{"formula": "GaAl2PSb2", "sg": "Cm", "case": "(010) surface, 4.2 Å film", "xc": "HSEsol", "calculated band gap [eV]": 2.2}